atomically adsorbed hydrogen on O-covered Mo$_{3}$Si(110) (Si-terminated, initial O coverage 14.8 per nm²), simulation cell of 1.35 nm² in the surface plane; rev-vdW-DF2 (remark: the surface itself rearranges; the layer rearranges into a higher form than its reference, and a lower one may exist; the layer has a lower arrangement that the search missed); shortest H-Si distance (adsorbate H, surface Si) 1.47 Å